DFT results

* Ta2Nb5MoAsP7 [Cm], middle pair: HSE06 (remark: doubtful: it includes the strain energy of another functional's geometry) pairwise interaction energy ΔE_int (positive = repulsive) -0.089 eV
* Nb2MoRu4Ag [P4/mmm], neutral Ag vacancy, 32-atom cell: GAM electronic density of states near the Fermi level (within about 0.4 eV) 0.745 states/eV per atom
* CsAlTe₂ [C2/c], (100) face, 11.1 Å thick film: LDA E_vac − E_VBM 4.67 eV
* Ru₄Sb₃AsS₄ [P1]: PET-OMAD-S (machine-learned potential) polycrystalline transverse sound velocity 3.356 km/s, θD^el 426.2 K
* BiGaO₃ [Pmc2₁], (010) face, 5.9 Å thick film: r²SCAN surface energy per unit area 1.10 J/m2
* MnCo₂Ge [Fm-3m], chromium-for-germanium substitution (Cr_Ge), sublattice concentration 1/8: PBEsol unit cell dimension a 5.651 angstrom, mean dopant–neighbour distance over the 8 closest atoms 2.424 angstrom, relative change in mean atomic volume -0.089 %
* Hf3RuZn2, (110) film, about 9 Å thick, with Co for the outermost Ru: PBEsol work function φ 4.20 eV
* Hf4ZrS10 [C2/m], sheet, 1 layer: HSE06+D3 energy of cleavage 0.24 J/m2
* Na₅HCl₄ [R-3m]: HSE06 unit cell dimension a 3.909 angstrom, length of lattice vector c 47.88 angstrom, ρ_calc 2.027 g/cc, mean nearest-neighbour (NN) spacing 2.749 angstrom, minimum atomic pair distance r_min 2.628 angstrom
* ordered BaZnGe₀.₅Sn₀.₅ [P-6m2]: r²SCAN unit cell dimension a 4.563 angstrom, length of lattice vector c 9.893 angstrom
* ordered In₀.₂Ga₀.₆Al₀.₂N [Imm2], neutral indium-site vacancy (V_In), 50-atom simulation cell: r2SCAN+rVV10 calculated largest energy gap near the Fermi level 0.645 eV, calculated occupied-unoccupied gap 0.489 eV
* Mg₂ZnGa₉ [P4/mmm], aluminum-for-gallium substitution (Al_Ga) (site 3 of 4), sublattice concentration 1/18: r2SCAN+D3(BJ)-ATM (remark: doubtful: it includes the strain energy of another functional's geometry) energy of substitution 0.10 eV
* ordered Zr₀.₅Ti₀.₅O₂ [I4₁md], (110) face, 9.4 Å thick film: BLYP (remark: doubtful: it includes the strain energy of another functional's geometry) surface energy per unit area 0.62 J/m2
* MoP₂ [Cmc2₁], titanium-for-molybdenum substitution (Ti_Mo), sublattice concentration 1/12: PBEsol electronic density of states near the Fermi level (within about 0.4 eV) 0.227 states/eV per atom
* NiGe₄ [P4/nbm], (001) face, 10.4 Å thick film: PBEsol surface energy per unit area 0.61 J/m2
* Rb₂SrSn₂Se₄ [C2/m]: r²SCAN electron effective mass 0.33 mₑ